DFT results

Formula	Symmetry	Method	Remark	Result
Hf2V2TiN5	Immm	PET-OMat-S (machine-learned potential)	-	bulk modulus B0 239 GPa
Mn2IrPt	C2/m, #12	PET-OMat-S (machine-learned potential)	not the ground state	formation energy per atom -0.2 eV/atom
VCrB4	Immm	GGA-PBEsol	-	V/N 7 Å3/atom
NaBiZrTiO6	Cm	GW (G0W0@PBE)	-	calculated VBM–CBM gap 4.6 eV